First-principles data

* third intermediate, HF$_2$⁻(aq) cleavage of Si-Ge in SiH$_2$(GeH$_3$)-GeH$_3$ (cluster model of SiGe), 4 further explicit waters, etchant at 1 mol/L, associative path; at this point: with the bond broken and a new group on the center: ωB97M-V/SMD//B3LYP-D4 intrinsic atomic orbital charge on the central Si 0.99 e, intrinsic atomic orbital charge on the leaving Ge -0.33 e
* the second intermediate in the aqueous cleavage of the Si-Si bond of SiH3-SiH3 (a cluster model of silicon) by HF2⁻, 2 further explicit waters, etchant at 1 mol/L, associative path; at this point: with the bond broken and a new group on the center: ωB97M-V/SMD//B3LYP-D4 intrinsic atomic orbital charge on the central Si 1.08 e, intrinsic atomic orbital charge on the leaving Si -0.30 e, Si-F Wiberg bond order (new bond) 0.57
* the fifth transition state in the aqueous cleavage of the Si-N bond of Si(NH2)(OH)2-N(SiH3)2 (a cluster model of silicon nitride) by two HF, 3 further explicit waters, etchant at 1 mol/L, its parts already together, associative path; at this point: Si-N breaks: ωB97M-V/SMD//B3LYP-D4 intrinsic atomic orbital charge on the central Si 1.95 e, intrinsic atomic orbital charge on the leaving N -1.18 e
* fourth transition state in the aqueous cleavage of the Si-Si bond of SiF3-SiF3 (a cluster model of silicon) by water, 3 further explicit waters, in pure water, associative path; at this point: H transfer: ωB97M-V/SMD//B3LYP-D4 intrinsic atomic orbital charge on the central Si 2.14 e, intrinsic atomic orbital charge on the leaving Si 1.32 e